Computed values

| Crystal | System | Theory | Remark | Quadrupole coupling C_Q of ¹⁷O [MHz] | Field-gradient asymmetry η |
|---|---|---|---|---|---|
| amorphous InGaZnO4 (cooled at 270 K/ps) | O atom (bonded to 1 In, 1 Ga and 1 Zn; 2.85 Å from the defect) at an O vacancy holding one H (charge +1; as H on metal; the missing O was bonded to 2 In and 2 Zn; nearest metals Zn at 1.8 Å, Zn at 1.8 Å, In at 2.6 Å, In at 2.7 Å and Ga at 2.8 Å) | r2SCAN | such values missed their lab check; a learned potential made the glass; the sign means little, as η is near 1 | -5.56 | 0.92 |